{"formula": "SrNb2O6", "sg": "Pbcn", "xc": "HSE", "magnetic moment per atom [μ_B/atom]": 0.00}
{"formula": "orthorhombic AlZnSbTe", "sg": "Pmm2", "xc": "r2SCAN+rVV10", "magnetic moment per atom [μ_B/atom]": 0.00}